Computed values

compound; case; method; remark; change in adsorbate binding energy from the clean surface (positive = weakened, negative = strengthened) [eV]
H2* on N(CH3)2-precovered Mo(110), 2.7 N(CH3)2 nm⁻²; slab area 1.12 × 10⁻¹⁴ cm² per cell; r2SCAN+rVV10//rev-vdW-DF2; "the same calculation in rev-vdW-DF2 missed its lab check on clean surfaces; an adsorbed state may be short-lived; it may split as it lands"; -0.01
H(ads) on Ru(0001) precovered with acac (C5H7O2) at 2.5 ligands/nm²; 1.59 nm² cell, acac: acetylacetonate; r2SCAN+rVV10//rev-vdW-DF2; "the same calculation in rev-vdW-DF2 missed its lab check on clean surfaces; the clean surface's cell may differ in width"; 0.08